| Formula | Symmetry | Case | Theory | Remark | E_vac − EF [eV] | experiment |
|---|---|---|---|---|---|---|
| ThSbTe (100) | P4/nmm, no. 129 | film thickness 10.9 Å | DFT (PBEsol) | - | 3.82 | - |
| ScVSi4 (110) | F222, no. 22 | film thickness 6.2 Å | DFT (PBEsol) | - | 3.96 | - |
| Li2Pt (11-20) | P6/mmm, no. 191 | film thickness 8.3 Å | DFT (PBEsol) | - | 3.45 | - |
| α-W (110) | - | film thickness 13.4 Å | DFT (PBEsol) | - | 4.92 | work function = 5.25 eV ((110) face, clean surface) |
| NaCl-type YSb (001) | - | film thickness 12.2 Å | DFT (PBEsol) | - | 4.20 | - |
| TiNi3Al2 | P-3m1 | (11-20) surface, 8.2 Å film | DFT (PBE) | - | 4.49 | - |
| NbWS4 | Cm, no. 8 | 2D sheet, 2-layer-thick film | optB86b-vdW | - | 6.10 | - |
| MnFeNi (11-20) | P3m1, no. 156 | film thickness 6.1 Å | DFT (r2SCAN) | doubtful | 4.47 | - |
| HfZrAl6 (100) | I4mm, no. 107 | film thickness 8.0 Å | DFT (PBE) | - | 4.41 | - |
| ScBSe3 (100) | I-4m2, no. 119 | film thickness 7.2 Å | DFT (PBEsol) | - | 5.60 | - |
| Sc2In | - | (10-10)-cut slab, ≈9 Å thick, Sc → Hf substitution at the outermost Sc sites | DFT (PBE) | - | 3.96 | - |
| MnP | - | (100)-cut slab, ≈8 Å thick, P → Te substitution at the outermost P sites | hybrid DFT (HSE06) | doubtful: this k-mesh is coarse for a metal | 4.59 | - |
| CrO2 | - | (001)-cut slab, ≈7 Å thick, O → Se substitution at the outermost O sites | DFT (r2SCAN) | - | 5.11 | - |
| MoRu (11-20) | P-6m2, no. 187 | film thickness 8.2 Å | DFT (PBE) | - | 4.24 | - |
| VPt3 | Pm-3m | (111) surface, 6.7 Å film | DFT (PBEsol) | - | 5.36 | - |
| hcp Cu | P63/mmc | (0001) surface, 4.1 Å film | DFT (PBEsol) | doubtful | 4.94 | Cu (phase not stated): work function = 4.59 eV (one particular crystal face) |